{"formula": "ordered NbS0.5Se1.5", "sg": "P3m1", "case": "neutral v_Se center (site 1 of 3), 24-atom simulation cell", "xc": "rev-vdW-DF2", "remark": "doubtful", "density of states within about 0.4 eV of the Fermi level [states/eV per atom]": 0.576}
{"formula": "tetragonal CsO2 (001) surface", "case": "17.9 Å thick film", "xc": "r2SCAN meta-GGA", "work function [eV]": 4.4}
{"formula": "WMo2", "sg": "Fmmm", "xc": "DFT (PBE)", "volume [Å³/atom]": 16}
{"formula": "eta2-CuAl (100) surface", "sg": "C2/m", "case": "10.9 Å thick film", "xc": "DFT (PBE)", "work function [eV]": 4.1}